| Formula | Symmetry | Functional | Result |
|---|---|---|---|
| As4Ba3Na4 | #71 | r2SCAN+rVV10 | m_h* along b 0.27 m₀; hole eff. mass (a direction) 0.71 m₀; effective hole mass along the crystallographic c axis 3.2 m₀ |
| Ba2BiNpO6 | #12 | DFT-r2SCAN | effective mass of holes at 19° to the ab-plane normal 6.5 m₀; m_h* along b 25 m₀ |
| Ba3In2Se6 | C2/c | r2SCAN+rVV10 | effective mass of holes at 10° to the c-axis 0.95 m₀; effective hole mass along a direction tilted 10° from the normal to the b–c plane 3.4 m₀; m_h* along b 3.9 m₀ |
| Ca2Sn (dicalcium stannide) | #62 | DFT-r2SCAN | hole eff. mass (a direction) 0.17 m₀; effective hole mass along the crystallographic c axis 0.97 m₀; m_h* along b 1.5 m₀ |
| Na2NpPbS4 | #10 | DFT-r2SCAN | effective mass of holes at 2° to the ab-plane normal 0.44 m₀; m_h* along b 1.7 m₀; hole effective mass m_h* at 2° from [100] 3.1 m₀ |
| HfO6S | #62 | DFT-r2SCAN | m_h* along b 1.0 m₀ |
| F19Li3Zr4 | #2 | DFT-r2SCAN | hole eff. mass (a direction) 1.9 m₀ |
| C4H10CdCl4F6N2 | #15 | r2SCAN+rVV10 | effective hole mass along the crystallographic c axis 2.1 m₀; m_h* along b 2.2 m₀ |
| BiO6Rb3Sr2 | #12 | DFT-r2SCAN | hole effective mass m_h* at 7° from [100] 3.3 m₀; m_h* along b 5.4 m₀; effective mass of holes at 7° to the ab-plane normal 6.7 m₀ |
| Ba2CrSe6Ta | #12 | r2SCAN+rVV10 | m_h* along b 0.27 m₀; hole mass along an axis tilted 3° from [10−1] 1.0 m₀; m_h* along [101] 3.0 m₀ |
| GaMnSe4Tl2 | #82 | r2SCAN+rVV10 | effective mass of holes in the a–b plane 1.6 m₀; effective hole mass along the crystallographic c axis 4.1 m₀ |
| Ag2CdSeSiTe3 | #8 | r2SCAN+rVV10 | hole effective mass m_h* at 9° from [100] 0.26 m₀; m_h* along b 1.4 m₀; effective mass of holes at 9° to the ab-plane normal 1.6 m₀ |
| Rb2Nd2PaS6 | C2/m | r2SCAN+rVV10 | hole eff. mass (a direction) 16 m₀; m_h* along b 23 m₀ |
| BrCsF3Sb | #2 | DFT-r2SCAN | hole mass along an axis tilted 12° from [110] 2.6 m₀; hole effective mass m_h* at 8° from [100] 14 m₀ |
| KTaH2Cl8 | P-1 | r2SCAN+rVV10 | hole mass along an axis tilted 23° from [1−10] 4.2 m₀; hole mass along an axis tilted 12° from [110] 8.9 m₀; effective mass of holes at 19° to the ab-plane normal 39 m₀ |
| RbPuSbO6 | Imma | DFT-r2SCAN | m_h* along b 2.9 m₀; effective hole mass along the crystallographic c axis 15 m₀; hole eff. mass (a direction) 29 m₀ |